## trigonal Eu₂O₂S (10-11) surface (space group P-3m1), 5.9 Å film
PBEsol results
work function: 2.57 eV